Task: estimate the rev-vdW-DF2 result for atomic hydrogen adsorbed on the Ru(10-15) surface with 1.8 preadsorbed acetylacetonate ligands per nm² (1.69 nm² cell, acac: acetylacetonate).
Answer: shortest adsorbate-to-substrate H–Ru bond distance 1.88 Å